Calculated properties

## K2NaFeBr6 (Fm-3m)
DFT-r2SCAN results
remark: not the ground state
calculated energy gap: 1.26 eV